## low quartz (SiO₂), interstitial hydrogen atom adjacent to an arsenic-on-silicon substitution, minimum-energy configuration at every charge state
DFT-HSE06 results
remark: the pair may not be bound; it may have changed its form; not checked against measurements
Fermi level above EV at which the stable charge state changes between 0 and -2, with +2% biaxial strain in the (001) plane: 6.876 eV